First-principles data

[HSE] 2H-AlN, Mg in an interstitial position (Mg_{i}), zero net charge: distance between Mg and its nearest Al neighbour = 2.28 Å, radial force constant of the shortest Mg–Al pair = 10.8 eV/Å², 2nd to 5th shortest Mg–Al interatomic distance = 2.47 Å, Mg–Al stretching force constant for the 2nd to 5th nearest Al atoms = 6.9 eV/Å²